DFT results

Within r2SCAN+rVV10, MgB4 (space group Pnma, no. 62) is found to have a heat of formation of -0.17 eV per atom. Experimentally, MgB4 (Pnma) has a formation enthalpy of -105.1 kJ/mol (298 K).